Within r²SCAN with HSE06 band edges, F_O in Al₁₁O₁₅N (#1) (site 1a: 0.5 1.0 0.25) (remark: further charges may be stable) is found to have a N_unpaired (q = +1) of 0.00 and a N_unpaired (q = 0) of 1.